Calculated properties

formula & system & theory & remark & result \\
\hline
interstitial H in amorphous In-Sn oxide (In:Sn = 5:1) & 155-atom sample no. 1 & r2SCAN + transition-state theory & a learned potential made the glass; the activation energy is too high, to judge by measurements on In-Ga-Zn oxides & Ea from an Arrhenius fit of the defect diffusivity over 100–400 °C, charge state +1 1.22 eV; log10 of the frequency factor D0 for diffusion in cm²/s, charge +1, 100–400 °C -2.0 \\
interstitial H in amorphous In-Ge oxide (In:Ge = 5:1) & 155-atom sample no. 5 & r2SCAN + transition-state theory & a learned potential made the glass; the activation energy is too high, to judge by measurements on In-Ga-Zn oxides & Ea from an Arrhenius fit of the defect diffusivity over 100–400 °C, charge state +1 1.17 eV; log10 of the frequency factor D0 for diffusion in cm²/s, charge +1, 100–400 °C -2.0 \\
hydrogen interstitial (H_i) in a-In-Al-Zn-O with In:Al:Zn = 3:1:2 & 154-atom model no. 1 & DD-PBE0 + transition-state theory with r2SCAN prefactors & a learned potential made the glass; the activation energy is too high, to judge by measurements on In-Ga-Zn oxides & Ea from an Arrhenius fit of the defect diffusivity over 100–400 °C, charge state +1 1.28 eV; log10 of the frequency factor D0 for diffusion in cm²/s, charge +1, 100–400 °C -1.3 \\
O vacancy in amorphous In–Ga–Zn–O with a cation ratio In:Ga:Zn of 1:1:4 & 156-atom model no. 4 & DD-PBE0 + transition-state theory with r2SCAN prefactors & a learned potential made the glass; not checked against measurements; corrected for the glass's own relaxation & Ea from an Arrhenius fit of the defect diffusivity over 100–400 °C, charge state +2 1.38 eV; log10 of the frequency factor D0 for diffusion in cm²/s, charge +2, 100–400 °C -1.5 \\